Calculated properties

* MgZnO₂:Ga (Pmc2₁, No. 26) with Ga substituting for 3.12% of the Mg (6.6×10²⁰ cm⁻³), ordered alloy, periodic array of neutral dopants, at the undoped r2SCAN lattice, no spin-orbit coupling: DFT (r2SCAN) (remark: not checked against measurements) energy shift upon doping of the lowest component of the split valence band maximum -0.051 eV, spectral weight carried by the lowest component of the split valence band maximum 25 %, shift of the second-lowest VBM sublevel (doped − undoped) 0.007 eV, spectral weight w of the second-lowest-lying state split from the VB edge 68 %
* gaseous Ru(allyl)2(CO)2, name: bis(allyl)dicarbonylruthenium: binary-encounter-Bethe (BEB) theory on Hartree-Fock orbitals with an ωB97M-V threshold (remark: not checked against measurements) σ_ion (total, electron impact, 10 eV) 0.497 Å², σ_ion (total, electron impact, 12 eV) 1.65 Å²
* lead zirconate (PbZrO₃) (space group Pbam), O-site Se (Se(O)), on the 4f site with 2 Zr neighbours at a mean 2.05 Å: hybrid DFT (HSE06) nearest-neighbor Se-O distance (charge state +6) 1.73 angstrom, selenium displacement from the lattice site in the +6 charge state 1.98 angstrom, nearest-neighbor Se-Zr distance (charge state 0) 2.52 angstrom, selenium displacement from the lattice site in the 0 charge state 0.05 angstrom, nearest-neighbor Se-Zr distance (charge state -4) 2.59 angstrom, selenium displacement from the lattice site in the -4 charge state 0.22 angstrom
* bare Mo(110) slab, C atom (in C6H6N; bonded to H and 2 C, and to Mo of the surface; C-C 1.43 to 1.45 Å, C-surface Mo 2.39 Å) of the adsorbed product of the step aniline → NHPh* + H* (aniline dissociates at a bond to H), coverage 0.89 per nm²: PBEsol ΔSCF on r2SCAN+rVV10 geometries (remark: not checked against measurements; the product may have lower forms) core-level C 1s binding-energy shift (relative to C bonded to H and 2 C in gaseous aniline, C-C 1.39 to 1.40 Å, after adding the adsorbate-free surface's work function) -0.59 eV
* P21/c-HfO₂, clamped to the polar phase's (101) plane at +3% biaxial strain, in its own lowest orientation: HSE06 on r2SCAN+rVV10 geometries (remark: not checked against measurements) highest occupied energy level vs. that of the ferroelectric Pca2_1 film, aligned on the anions -0.23 eV, CBO with respect to the polar Pca21 film, aligned at the anions -0.15 eV
* Ir(C₂H₄)₂(acac) adsorbed on the (211) facet of iridium precovered with 2.2 Si per square nanometre, 1.82 nm² cell, acac: acetylacetonate: RPBE//rev-vdW-DF2 (remark: the same calculation in rev-vdW-DF2 missed its lab check on clean surfaces; an adsorbed state may be short-lived) chemisorption or physisorption energy (negative if bound) -0.85 eV
* GaN (space group P63mc), ordered alloy with Al on 1 of 8 Ga sites, wurtzite structure, neutral Ga7AlN8 cell of symmetry P3m1, in tension along [0001], other stresses relaxed: DFT (PBEsol) Cauchy stress at 14% tensile strain 34.5 GPa, Cauchy stress at 14.6% tensile strain 34.4 GPa, Cauchy stress at 15% tensile strain 34.0 GPa, Cauchy stress at 15.6% tensile strain 33.6 GPa, Cauchy stress at 16.2% tensile strain 32.6 GPa, Cauchy stress at 17.5% tensile strain 26.7 GPa
* silicon nitride (Si₃N₄) (space group P31c), α-Si3N4-type structure, in tension along [10-10], other stresses relaxed: DFT (r2SCAN) (remark: not checked against measurements) engineering tensile strain at peak stress 17.5 %
* alpha-quartz silica, C-N pair (C(O)–N(O)), in its lowest form at each charge: hybrid DFT (HSE06) (remark: depends on the cell's size; not checked against measurements) relaxation volume ΔV_rel of the +1 charge state, Fermi energy at the valence band edge -32.4 Å³, relaxation volume (charge state +1, electron reservoir at the CBM) -15.6 Å³, strain derivative of the defect formation energy, dE_f/dε, for biaxial tension in the (001) plane, q = +1, E_F at the VBM 144 meV/%, strain derivative of the defect formation energy for uniaxial stress along [100] (tensile strain positive), charge state +1, E_F at the VBM, minimum over defect orientations -3 meV/%, max ∂E_form/∂ε for [100] uniaxial stress, tension positive, maximum taken over orientations, charge state q = +1, ε_F = VBM 145 meV/%
* amorphous ternary oxide containing indium and gallium in a mole ratio of 2 to 1, In atom (bonded to 5 O; to 6 O without the defect; 2.57 Å from the defect) at an O vacancy (charge +2; the missing O was bonded to 3 In and 1 Ga; nearest metals In at 2.4 Å, Ga at 2.5 Å, In at 2.5 Å, In at 2.6 Å and Ga at 3.3 Å): LAK on r2SCAN geometries (remark: such values missed their lab check, which had only other elements; a learned potential made the glass; includes a lasting rearrangement of the glass; the sign means little, as η is near 1) nuclear quadrupole interaction constant C_Q(¹¹⁵In) 171 MHz
* cuprite cuprous oxide, N-Zn pair (N(O)–Zn(Cu)), charge 0, atom: N with 3 Cu at 1.82 Å and 1 Zn at 1.83 Å, part of the defect: HSE06 ΔSCF on r2SCAN geometries (remark: such values missed their lab check) N 1s core-level binding energy shift relative to substitutional N on the O site in charge state -1 1.07 eV
* amorphous ternary oxide containing gallium and zinc in a mole ratio of 1 to 2, O atom (bonded to 1 Ga and 2 Zn; 3.10 Å from the defect) at interstitial H (charge -1; as H on metal; nearest metals Zn at 1.6 Å, Zn at 1.7 Å, Ga at 2.5 Å, Zn at 2.9 Å and Zn at 2.9 Å): LAK on r2SCAN geometries (remark: such values missed their lab check; a learned potential made the glass; usually not the lowest form at this charge; includes a lasting rearrangement of the glass) NQCC C_Q for ¹⁷O 5.08 MHz
* amorphous In-Ga-Zn oxide (In:Ga:Zn = 2:1:1), Ga atom (with a share of the trapped electrons; neighbours O at 1.85, 1.90 and 1.94 Å; nearest metal In at 2.61 Å; 1.68 Å from the defect) at an O vacancy (charge 0; the missing O was bonded to 1 In and 2 Ga; nearest metals In at 1.6 Å, Ga at 1.7 Å, Ga at 2.2 Å, Zn at 3.4 Å and Zn at 3.5 Å): DFT (r2SCAN) (remark: not checked against measurements; a learned potential made the glass; with the core hole its sign may differ) initial-state Ga 1s core-level binding energy shift relative to the Ga average in the defect-free film -0.19 eV, initial-state ΔBE(Ga 1s) vs. the same atom without the defect 0.27 eV
* Ge(001)-(2×1) with all other surface sites capped by H, reaction SiH2CH3* + H* → SiH2* + CH4(g) (elimination from an adsorbed fragment; the group's CH3 leaves with the other site's H) at neighbouring atoms of two dimers in one row (Ge-SiH2CH3 and Ge-H), 2.56 nm² cell: RPBE//r2SCAN+rVV10 (remark: not checked against measurements) reaction energy to separated products at the most favorable site found 0.44 eV
* an O vacancy near the interface of HfO2/SiO2 on Si0.75Ge0.25(001) strained to Si, 1.3 Å into the amorphous SiO2 from interface 1, the upper (001) face of Si0.75Ge0.25 against SiO2: hybrid DFT (HSE06) (remark: one site in one model; shallow levels aren't counted) lowest-energy charge state over the entire Si₀.₇₅Ge₀.₂₅ bandgap 0.00 e
* initially clean TiN(100) with 8.4 O atoms added per nm², recoil ejection of TiO from the surface, kick along the outward normal to the group TiO as a whole with ligands that it shared with its neighbours, which has 5 Ti-N and 1 O-Ti bonds to the surface and whose Ti lies 1.80 Å below the highest atom, 0.71 nm² cell at 0 K: PBEsol on r2SCAN geometries (remark: not checked against measurements) neutral TiO removal energy at frozen geometry 10.57 eV
* amorphous 10:1:1 indium-gallium-zinc oxide, O atom (bonded to 4 In at 2.18 to 2.26 Å), defect-free, quenched sample 5: HSE06 on r2SCAN geometries (remark: such values missed their lab check; a learned potential made the glass) NQCC C_Q for ¹⁷O 3.04 MHz
* adsorbed SiH₂I₂ on Si-terminated TaSi₂(101̄2) carrying 7.9 pre-adsorbed Br per nm², 1.53 nm² cell: RPBE//rev-vdW-DF2 (remark: the same calculation in rev-vdW-DF2 missed its lab check on clean surfaces; the surface itself rearranges; an adsorbed state may be short-lived; it may split as it lands; the layer has a lower arrangement that the search missed; may include a further rebuilding of the surface; it binds differently on the clean surface) ΔE_ads relative to the clean surface (positive = weaker adsorption) 0.18 eV
* transition state for the gas-phase ligand-exchange reaction WOF₄ + Al(C₂H₅)₃ → WO(C₂H₅)F₃ + Al(C₂H₅)₂F, singlet path, step 2 of 2: ωB97X-D3(BJ) absolute value of the imaginary frequency 33 cm-1, overall charge on the first reactant's atoms by Hirshfeld (stockholder) partitioning -0.20 e
* amorphous 3:1:1 indium-gallium-zinc oxide, O atom (bonded to 3 In and 1 Zn; 2.66 Å from the defect) at an O vacancy holding one H (charge +1; as H on metal; the missing O was bonded to 4 In; nearest metals In at 2.1 Å, In at 2.3 Å, In at 2.3 Å, In at 2.5 Å and In at 3.1 Å): DFT (r2SCAN) (remark: such values missed their lab check; a learned potential made the glass) NQCC C_Q for ¹⁷O -1.23 MHz, asymmetry η_Q of the quadrupole coupling tensor 0.17
* germanium dangling bond back-bonded to three germanium atoms near the interface of HfO₂ with Ge(001), 0.7 Å into the Ge from interface 2, the lower (001) face of Ge against HfO2, total charge 0, reaction: Ge-H + HF → Ge-F + H2: r2SCAN+rVV10 + transition-state theory with a kT/h prefactor (remark: one path at one site in one model; an end point may not be fully relaxed; more than one step, with one saddle converged; HSE06 and r2SCAN have different tops; not checked against measurements) log10 of the backward rate constant in s⁻¹, including ZPE correction, at 125 °C -1.6, log10 of the backward rate constant in s⁻¹, including ZPE correction, at 400 °C 4.6
* HfSi2 (space group Cmcm), free-standing 3.16 nm thick (010) film, 21 atomic layers, both faces Si-terminated and cut 2.10 Å above the next Hf layer, 300 K, current along [100]: RPBE on rescaled r2SCAN geometries (remark: not checked against measurements) ballistic Landauer conductance per width 15.5 G₀/nm, G_ballistic/A 0.376 ×10¹⁵ S/m², ratio of ballistic conductance per cross-sectional area to that of the bulk 0.992, σ/σ_bulk (same constant τ) 0.867
* Na-substituted m-phase Hf₀.₅Zr₀.₅O₂ (P21/c) with a Na cation fraction of 6.25% and a compensating O-vacancy fraction of 4.69%, stress-free, one quasi-random Hf15Zr15Na2O61 cell: DFT (PBEsol) (remark: not checked against measurements) energy relative to the polar o-phase (Pca2_1) -53.8 meV per formula unit
* clean GaAs(110) surface, reaction GaCl3(g) → GaCl2* + Cl* (dissociative adsorption; GaCl2 goes to the Ga atom and Cl to the As atom) at two top atoms that face each other across a trough (bare Ga and bare As), 1.35 nm² cell: transition-state theory on rev-vdW-DF2//r2SCAN+rVV10 (remark: r2SCAN+rVV10 missed its lab check on barriers; a higher saddle may lie on the way) lg(r/s⁻¹) per free surface site, gas → TS, 1 Torr, 550 °C 1.1, lg(r/s⁻¹) per free surface site, gas → TS, 1 Torr, 700 °C 1.3, log k (base 10, s⁻¹) referenced to the adsorbed state, T = 400 °C -1.4, log k (base 10, s⁻¹) referenced to the adsorbed state, T = 550 °C 1.3, log k (base 10, s⁻¹) referenced to the adsorbed state, T = 700 °C 3.2